## gaseous In(C5Me5), name: (pentamethylcyclopentadienyl)indium
B2GP-PLYP-D3(BJ)//ωB97X-D3(BJ) results
remark: not checked against measurements; the ion is at best metastable
adiabatic electron affinity: -0.23 eV
anion vertical detachment energy: 0.15 eV